Computed values

When a Ru-on-Ta substitution (Ru_Ta) in M-yttrium tantalate (1 in 4) is calculated with r²SCAN+D3(BJ) (remark: doubtful: it includes the strain energy of another functional's geometry), the substitution energy E_sub is 8.07 eV.

When Sn substituting for Sb in In4GaP3Sb2 (space group F222) (1 in 6) is calculated with HSE06 hybrid DFT (remark: doubtful: it includes the strain energy of another functional's geometry), the substitution energy E_sub is 1.07 eV.

We ran vdW-DF-C09 on a Bi-on-Cd substitution (Bi_Cd) (next to 2 S and 2 Se) in tetragonal ordered CdS₀.₇₅Se₀.₂₅ (space group No. 115) (1 in 16) and found that its substitution energy E_sub is 2.09 eV.

When a B-on-C substitution (B_C) in trigonal Sn₂Ge₃C (space group No. 156) (1 in 4) is calculated with PET-MAD-S 1.6 (machine-learned potential), the substitution energy E_sub is -1.30 eV.

When a W-on-vanadium substitution (W_V) in tetragonal Ta₆VRu (space group No. 139) (1 in 4) is calculated with HSE06 hybrid DFT, the substitution energy E_sub is -0.20 eV.

We ran PET-OMat-S (machine-learned potential) on a Ni-on-Co substitution (Ni_Co) (next to 10 Co and 2 Nb) in monoclinic NbCo₅ (space group No. 15) (1 in 30) and found that its substitution energy E_sub is -0.10 eV.

We ran HSE06 hybrid DFT on a Sn-on-In substitution (Sn_In) (12-fold site) in tetragonal YbCoIn₅ (space group No. 123) (1 in 20) and found that its substitution energy E_sub is -0.14 eV.

When an As-on-Ge substitution (As_Ge) (site 5 of 6) in triclinic ordered Sn₀.₃₁₂₅Ge₀.₃₇₅Si₀.₃₁₂₅ (space group No. 1) (1 in 12) is calculated with GGA-PBEsol, the substitution energy E_sub is 0.28 eV.

We ran GGA-PBEsol on a Hf-on-La substitution (Hf_La) (next to 12 Ge) in hexagonal La₂IrGe₃ (space group No. 191) (1 in 8) and found that its substitution energy E_sub is 2.10 eV.

We ran GGA-PBEsol on a Cd-on-In substitution (Cd_In) (next to 4 P) in tetragonal AgIn₃P₂Se₂ (space group No. 115) (1 in 12) and found that its substitution energy E_sub is 0.60 eV.

We ran DFT-LDA on Se substituting for As (site 2 of 3) in In6As5Sb (space group P-1) (1 in 10) (remark: doubtful: it includes the strain energy of another functional's geometry) and found that its substitution energy E_sub is -0.92 eV.

When an As-on-Se substitution (As_Se) (site 2 of 2) in tetragonal LaLuCu₂O₂Se₂ (space group No. 99) (1 in 8) is calculated with SevenNet-0 (machine-learned potential), the substitution energy E_sub is 0.93 eV.

We ran r2SCAN meta-GGA on Pt substituting for Pd in Ca3PdAg2 (space group P4/mmm) (1 in 4) and found that its substitution energy E_sub is -0.64 eV.

When a Cu-on-Ru substitution (Cu_Ru) in tetragonal SrRu₂GeAs (space group No. 107) (1 in 10) is calculated with HSE06 hybrid DFT, the substitution energy E_sub is 0.91 eV.

When an Au-on-Co substitution (Au_Co) in L12 VCo₃ (1 in 24) is calculated with GGA-PBEsol, the substitution energy E_sub is 1.05 eV.

We ran r²SCAN+D3(BJ) on In substituting for Ga (site 4 of 7) in Ga7AlSe5S3 (space group P3m1) (1 in 21) and found that its substitution energy E_sub is 0.10 eV.

We ran DFT-LDA on a Ge-on-C substitution (Ge_C) (site 1 of 8) in monoclinic NbSi₃C₄ (space group No. 6) (1 in 16) (remark: doubtful: it includes the strain energy of another functional's geometry) and found that its substitution energy E_sub is 2.94 eV.

We ran r2SCAN meta-GGA on a Mn-on-Ti substitution (Mn_Ti) in γ-TiCu (space group No. 129) (1 in 16) and found that its substitution energy E_sub is 0.53 eV.

We ran HSE06 hybrid DFT on an Al-on-Ti substitution (Al_Ti) in C11b Ti₂Pd (1 in 18) and found that its substitution energy E_sub is -0.47 eV.

We ran PET-OMat-S (machine-learned potential) on a Hf-on-Ti substitution (Hf_Ti) (next to 6 Ge, 4 Si, 2 Ti and 2 W) in monoclinic Ti₃WGe₄Si₄ (space group No. 3) (1 in 6) and found that its substitution energy E_sub is 0.24 eV.

We ran mBEEF on a Ta-on-Mo substitution (Ta_Mo) (site 2 of 3) in monoclinic ordered W₀.₂₅Mo₀.₇₅S₀.₅Se₁.₅ (space group No. 6) (1 in 6) (remark: doubtful: it includes the strain energy of another functional's geometry) and found that its substitution energy E_sub is -0.13 eV.

When a Ge-on-O substitution (Ge_O) in rock-salt barium oxide (1 in 27) is calculated with r²SCAN+D3(BJ), the substitution energy E_sub is 8.07 eV.

When Y substituting for Ca in Ca2Pd3Zn (space group R-3m) (1 in 8) is calculated with HSE06 hybrid DFT, the substitution energy E_sub is -0.30 eV.

We ran r2SCAN meta-GGA on a Te-on-P substitution (Te_P) (site 3 of 4) in monoclinic In₅AlP₄As₂ (space group No. 6) (1 in 16) (remark: doubtful) and found that its substitution energy E_sub is 0.86 eV.